Simulation summary

| compound | symmetry | system | functional | remark | result |
|---|---|---|---|---|---|
| monoclinic Na2MnTiS4 | P2/m | - | r2SCAN | - | ΔEf -1.40 eV/atom |
| tetragonal Cu2Pd2O3 | I4_1/amd | temperature: 900, bands: hse06, carriers: electrons, doping: 19 | phonons at Γ and the response to a field (r2SCAN+U) | - | total (electronic + ionic) dielectric constant passed to AMSET 11.0; effective polar-mode energy Epo 36 meV |
| ScGeO | P4/nmm | (100) surface | r2SCAN | - | electron work function 3.78 eV |
| rhombohedral ZnSi2C2 | R-3m | - | HSE06 | - | magnetic moment per atom 0.00 μB/atom |
| cubic magnesium hydride | Pa-3 | element: H | r2SCAN-L | - | change of ¹H's mean shielding with volume -0.03 ppm per %; largest span of ¹H's shielding 0 ppm |
| rhombohedral BaYbFe6Pt2Sb24 | R-3 | - | r2SCAN | with spin-orbit coupling | energy relative to the most stable decomposition products 33 meV atom⁻¹ |
| tetragonal yttrium oxyfluoride | P4/n | temperature: 300 | Boltzmann equation in PET-MAD, on a structure that the potential relaxed and DFT didn't | - | directionally averaged lattice contribution to the thermal conductivity at 300 K (MLFF + BTE) 4.36 W/(m K); largest eigenvalue of the κl tensor at 300 K (MLIP + BTE) 5.33 W/(m K); lowest directional lattice thermal conductivity at 300 K from the Boltzmann transport equation with a machine-learning interatomic potential 3.87 W/(m K); max-to-min anisotropy ratio of the phonon thermal conductivity at 300 K from BTE calculations with a machine-learned force field 1.38; direction-averaged LTC in the isotopically pure limit at 300 K (MLP-based phonon BTE) 4.36 W/(m K); average phonon linewidth-to-frequency ratio at 300 K from the Boltzmann transport equation with a machine-learned interatomic potential 2.24 % |
| cubic CaTmS2 | Fd-3m | - | r2SCAN | - | cell volume per atom 21.1 A^3/atom |